DFT results

When GeO$_{14}$Ti$_{3}$Y$_{4}$ (No. 166) is calculated with r2SCAN meta-GGA, the mean Bader basin volume (Y) is 12.1 Å³, the mean Bader basin volume (Ti) is 6.8 Å³, the mean Bader basin volume (Ge) is 6.2 Å³ and the mean Bader basin volume (O) is 12.8 Å³.

We ran r2SCAN+rVV10 on BaCl$_{8}$In$_{2}$Th (No. 47) and found that its hole mass (along b) is 0.85 m_e, its hole mass (along a) is 1.8 m_e and its hole mass (along c) is 2.5 m_e.

We ran r2SCAN meta-GGA on CuGa$_{4}$Mg$_{2}$Pd (No. 38) and found that its electrons per atom (filled shells, Ga 4p) is 2.6 and its band centre from the Fermi level (filled shells, Ga 4p) is -3.55 eV.

When C$_{6}$H$_{13}$Cl$_{2}$NO (No. 2) is calculated with r2SCAN+rVV10, the mean Bader charge (C) is 0.30 e, the mean Bader charge (H) is 0.11 e, the mean Bader charge (O) is -1.12 e, the mean Bader charge (N) is -1.09 e and the mean Bader charge (Cl) is -0.54 e.

When the 119Sn Mössbauer effect in Ca$_{3}$CoIn$_{3}$Sn$_{2}$ (No. 189) is calculated with r2SCAN meta-GGA, the isomer shift against CaSnO3 or SnO2 (Sn) is 2.07 mm/s, the quadrupole splitting (Sn) is -0.31 mm/s, the field gradient Vzz (Sn) is 3.76 ×10²¹ V/m² and the field gradient's asymmetry (Sn) is 0.02.

We ran r2SCAN+rVV10 on C$_{22}$H$_{10}$N$_{8}$PtS$_{8}$ (No. 2) and found that its electron density of states mass is 11 m_e, its effective density of conduction states at 300 K is 8.7e+20 per cm³, its distance to the next conduction band is 0.17 eV, its hole mass is 4.4 m_e, its hole density of states mass is 6.5 m_e and its effective density of valence states at 300 K is 4.2e+20 per cm³.

We ran r2SCAN meta-GGA on Ag$_{2}$Cu$_{3}$Pd$_{2}$ (No. 12) and found that its colour CIELAB (L*) is 81, its colour CIELAB (a*) is 1, its colour CIELAB (b*) is 6 and its colour CIELAB (C*) is 6.

When Al$_{2}$Nb$_{2}$Zr (No. 127) is calculated with r2SCAN meta-GGA, the mean Bader charge (Zr) is 1.11 e, the mean Bader charge (Nb) is -0.03 e and the mean Bader charge (Al) is -0.53 e.

We ran r2SCAN+rVV10 on AgGaSnS4 (I-4) and found that its electrons per atom (filled shells, Ag 4d) is 9.8, its band centre from the valence band top (filled shells, Ag 4d) is -2.50 eV, its electrons per atom (filled shells, Ga 4s) is 1.0, its band centre from the valence band top (filled shells, Ga 4s) is -7.73 eV, its electrons per atom (filled shells, Ga 4p) is 1.7 and its electrons per atom (filled shells, Sn 5s) is 1.2.

We ran r2SCAN meta-GGA on AgNY$_{3}$ (No. 74) (remark: metallic, and in good metals electrons carry most of the heat) and found that its bulk over shear modulus is 1.96, its longitudinal sound speed is 5.03 km/s, its transverse sound speed is 2.77 km/s, its mean sound speed is 3.09 km/s, its Debye temperature is 330 K and its minimum lattice thermal conductivity is 0.76 W/(m K).

When CrRh$_{3}$Zn$_{2}$ (No. 65) is calculated with r2SCAN meta-GGA, the states at the Fermi level per eV per atom of its element (Cr 3d) is 0.36, the states at the Fermi level per eV per atom of its element (Rh 4d) is 0.36 and the states at the Fermi level per eV per atom of its element (Zn 3d) is 0.011.

When Ca$_{2}$O$_{4}$Sn (No. 55) is calculated with r2SCAN meta-GGA, the electron mass (along c) is 0.33 m_e, the electron mass (along a) is 0.42 m_e and the electron mass (along b) is 0.46 m_e.

We ran r2SCAN meta-GGA on InSn$_{3}$ (No. 71) and found that its interband ε2 (0.5 eV) is 104, its interband ε2 (0.75 eV) is 47, its interband ε2 (1 eV) is 34, its interband ε2 (1.25 eV) is 39, its interband ε2 (1.5 eV) is 49 and its interband ε2 (2 eV) is 29.

When BiLaPt (No. 186) is calculated with r2SCAN+rVV10, the interband ε2 (0.5 eV) is 13, the interband ε2 (0.75 eV) is 13, the interband ε2 (1 eV) is 18, the interband ε2 (1.25 eV) is 25, the interband ε2 (1.5 eV) is 26 and the interband ε2 (2 eV) is 27.

When La6SnSb (P4/mmm) is calculated with r2SCAN meta-GGA, the interband ε2 (0.5 eV) is 62, the interband ε2 (0.75 eV) is 57, the interband ε2 (1 eV) is 49, the interband ε2 (1.25 eV) is 30, the interband ε2 (1.5 eV) is 18 and the interband ε2 (2 eV) is 16.

We ran r2SCAN+rVV10 on AsSb$_{2}$Se$_{2}$ (No. 12) and found that its elastic constant (C11) is 60.1 GPa, its elastic constant (C12) is 14.1 GPa, its elastic constant (C13) is 6.1 GPa, its elastic constant (C22) is 90.7 GPa, its elastic constant (C23) is 34.6 GPa and its elastic constant (C33) is 50.9 GPa.

When AuSi$_{3}$Sr (No. 107) is calculated with r2SCAN meta-GGA, the mean interband ε2 from 800 to 2500 nm is 17.

When YScSn (P4/nmm) is calculated with r2SCAN meta-GGA, the elastic constant (C11) is 108 GPa, the elastic constant (C12) is 55.6 GPa, the elastic constant (C13) is 32.7 GPa, the elastic constant (C33) is 159 GPa, the elastic constant (C44) is 41.5 GPa and the elastic constant (C66) is 71.1 GPa.

We ran r2SCAN meta-GGA on AgAlGa$_{3}$ (No. 186) and found that its states at the Fermi level per eV per atom of its element (Ag 4d) is 0.052, its states at the Fermi level per eV per atom of its element (Ga 4s) is 0.12, its states at the Fermi level per eV per atom of its element (Ga 4p) is 0.25 and its states at the Fermi level per eV per atom of its element (Al 3p) is 0.22.

When MnS$_{4}$Yb$_{2}$ thiospinel is calculated with r2SCAN meta-GGA, the band centre from the Fermi level (filled shells, S 3p) is -2.11 eV.

We ran r2SCAN meta-GGA on GaNi$_{3}$Y$_{4}$ (No. 25) (remark: metallic, and in good metals electrons carry most of the heat) and found that its bulk over shear modulus is 2.97, its longitudinal sound speed is 4.30 km/s, its transverse sound speed is 2.07 km/s, its mean sound speed is 2.33 km/s, its Debye temperature is 252 K and its minimum lattice thermal conductivity is 0.62 W/(m K).

When MnMo$_{5}$Ta$_{6}$ (No. 71) is calculated with r2SCAN meta-GGA, the formation energy is -0.2 eV per atom.

We ran r2SCAN+rVV10 on C6H18Cl4N2Pd (P-1) and found that its formation energy is -0.4 eV per atom.

We ran HSE06 hybrid DFT on CaCsGaS$_{3}$ (No. 63) and found that its theoretical least direct gap is 3.06 eV and its theoretical band gap with spin-orbit coupling is 3.05 eV.